## BaLaTi₂S₅ in P4/mmm
SCAN results
remark: doubtful: it includes the strain energy of another functional's geometry
formation energy: -1.99 eV/atom

## RbNa₂Ag₃P₂ in R3̄m
PBEsol+D3(BJ) results
formation energy: -0.27 eV/atom

## PdAuCu₃ in C2/c
AM05 results
remark: doubtful: it includes the strain energy of another functional's geometry
formation energy: -0.10 eV/atom

## MnPt₅Ga₄ in P4/mmm
r2SCAN meta-GGA results
formation energy: -0.57 eV/atom

## WRh in Amm2
MACE-MPA-0 (machine-learned potential) results
formation energy: -0.08 eV/atom

## Y₅CoHg₄ in P4/mmm
HSE06 hybrid DFT results
remark: doubtful: it includes the strain energy of another functional's geometry
formation energy: -0.58 eV/atom

## Pb₂MgSbBi in Cmc2₁
DFT (PBEsol) results
formation energy: -0.08 eV/atom

## In₅N₂PAs₂ in R3m
MS0 results
remark: doubtful: it includes the strain energy of another functional's geometry
formation energy: 0.08 eV/atom

## Nb₄Ru₄CN₃ in P1̄
r2SCAN meta-GGA results
formation energy: -0.62 eV/atom

## Au₂ZnO₄ in Fd3̄m
DFT-LDA results
remark: doubtful: it includes the strain energy of another functional's geometry
formation energy: -0.25 eV/atom

## CdPb₃S₃Se in R3m
DFT (PBEsol) results
formation energy: -0.53 eV/atom

## Ag₈Zr in I4/mmm
r2SCAN meta-GGA results
formation energy: 0.07 eV/atom

## Ag₅S₂Cl in C2/m
DFT (PBEsol) results
formation energy: -0.11 eV/atom

## As4SeO7 in P-1
r2SCAN+D3(BJ) results
formation energy: -1.08 eV/atom

## ScGa₂InN₄ in Pmm2
r2SCAN meta-GGA results
formation energy: -0.77 eV/atom

## Ti₃FeS₆ in R3̄
DFT (PBEsol) results
formation energy: -1.32 eV/atom

## CaYCo₂Ga in Imm2
MACE-MPA-0 (machine-learned potential) results
formation energy: -0.26 eV/atom

## NiAuAgSn₂ in P3m1
PET-OMat-S (machine-learned potential) results
formation energy: -0.02 eV/atom

## Sc₄RhCo₂Ag in R3̄m
DFT (PBEsol) results
formation energy: -0.46 eV/atom

## YAgAl in Pnma
r2SCAN meta-GGA results
formation energy: -0.47 eV/atom

## WO2 in R3m
r2SCAN+D3(BJ) results
formation energy: -2.05 eV/atom
experiment: WO2 (P21/c): formation enthalpy = -134 kcal/mol

## Ce2CuO4 in I4/mmm
SevenNet-l3i5 (machine-learned potential) results
formation energy: -2.69 eV/atom

## MoAgCl6 in R-3
BEEF-vdW results
remark: doubtful: it includes the strain energy of another functional's geometry
formation energy: -0.83 eV/atom

## Sc2Y2GaP5 in R-3m
r2SCAN meta-GGA results
remark: doubtful
formation energy: -1.35 eV/atom